First-principles data

Within r2SCAN, Sn3WP6O24 (R3, rhombohedral) is found to have a largest effective e31 of a substrate-clamped film of 0.21 C/m2 and an energy-harvesting figure of merit FOM_max of 0.65 GPa.
Ga2CaAs2O7 (R32, rhombohedral) was studied in r2SCAN, where its largest effective e31 of a substrate-clamped film equals 0.06 C/m2 and its energy-harvesting figure of merit FOM_max equals 0.04 GPa.
SrB2Se6 (Cmc21, orthorhombic) was studied in r2SCAN+rVV10 and r2SCAN, where its largest effective e31 of a substrate-clamped film equals 0.27 C/m2 and its energy-harvesting figure of merit FOM_max equals 1.2 GPa.